| compound | symmetry | theory | excess enthalpy over a mechanical mixture of P6422 VSi2 and P6422 VGe2 [meV/atom] |
|---|---|---|---|
| VSiGe | P3112 | RPA@r2SCAN | 28.42 |